First-principles data

Task: estimate the HSE06 result for a Si–Zr defect pair (Si(Hf)–Zr(Hf)) in monoclinic HfO₂ (space group P2₁/c).
Answer: total spin moment for q = +1 1 μ_B, total spin moment for q = 0 0 μ_B and total spin moment for q = -1 1 μ_B

Task: estimate the HSE06 result for an Al–Si defect pair (Al(Si)–Si(C)) in 4H-SiC.
Answer: total spin moment for q = +1 0 μ_B, total spin moment for q = 0 1 μ_B and total spin moment for q = -1 0 μ_B

Q: What does HSE06 give for a Be–Ca defect pair (Be(Ga)–Ca(Ga)) in gallium nitride (GaN)?
A: The total spin moment for q = 0 is 0 μ_B, the total spin moment for q = -1 is 1 μ_B and the total spin moment for q = -2 is 0 μ_B.

Q: What does HSE06 give for a C–La defect pair (C(O)–La(Zr)) in monoclinic ZrO₂ (space group P2₁/c)?
A: The total spin moment for q = +3 is 0 μ_B, the total spin moment for q = 0 is 1 μ_B, the total spin moment for q = -1 is 0 μ_B and the total spin moment for q = -3 is 0 μ_B.

Q: What does HSE06 give for a Sb–F defect pair (Sb(Si)–Fᵢ) in Si?
A: The total spin moment for q = +2 is 0 μ_B and the total spin moment for q = 0 is 0 μ_B.

Task: estimate the HSE06 result for an Y–vacancy defect pair (Y(Al)–Vac(O)) in alpha-Al₂O₃ (remark: a lower state of Y_Al–v_O(+3) may be missing).
Answer: total spin moment for q = +3 1 μ_B